Simulation summary

Pt3Co [P-6m2] by PBEsol+DMFT → largest screened d-shell local moment in the paramagnetic phase 1.631 μB, largest instantaneous d-electron local moment 1.926 μB
Co2B [I4/mcm], Si_Co center, 6.25% Si by PBEsol+DMFT → largest screened d-shell local moment in the paramagnetic phase 0.467 μB, largest instantaneous d-electron local moment 1.494 μB